rVV10 run on HfZrSe2Te2 (P2/m) finished: near-Fermi-level density of states (DOS, window half-width ≈ 0.2 eV) = 0.181 states/eV per atom, GH = 19.57 GPa, E_VRH = 48.57 GPa, νH = 0.241
HSE06 run on NbZr₂ (P6/mmm) finished: near-Fermi-level density of states (DOS, window half-width ≈ 0.2 eV) = 0.911 states/eV per atom, mean Fermi speed = 4.145 10⁵ m/s
LAK run on GeNi (P4/nmm) finished: near-Fermi-level density of states (DOS, window half-width ≈ 0.2 eV) = 0.312 states/eV per atom, mean Fermi speed = 5.936 10⁵ m/s
r²SCAN run on TaTi₂W₅ (C2/m), (001) biaxial strain, ε∥ = +4.5%, ε⊥ = 0 finished: near-Fermi-level density of states (DOS, window half-width ≈ 0.2 eV) = 0.918 states/eV per atom, total energy per atom referenced to zero strain = 94.71 meV/atom, mean in-plane normal stress in the tension-positive convention = 19.10 GPa
WC run on Ag₆IrSc (Fm3̄m) (remark: doubtful) finished: near-Fermi-level density of states (DOS, window half-width ≈ 0.2 eV) = 0.533 states/eV per atom
PBEsol+SOC run on IrMnPtV (Pmmm) (remark: doubtful) finished: near-Fermi-level density of states (DOS, window half-width ≈ 0.2 eV) = 0.664 states/eV per atom, largest single-site spin moment (m_max) = 2.227 μ_B, maximum absolute site-resolved orbital moment m_orb = 0.066 μ_B
GGA-PBEsol run on NOSrY (P4/mmm), with the lattice vectors of CaYNO finished: near-Fermi-level density of states (DOS, window half-width ≈ 0.2 eV) = 0.011 states/eV per atom
LDA run on MnNi3S4 (P-43m), -0.75% biaxial strain in the (110) plane finished: near-Fermi-level density of states (DOS, window half-width ≈ 0.2 eV) = 0.502 states/eV per atom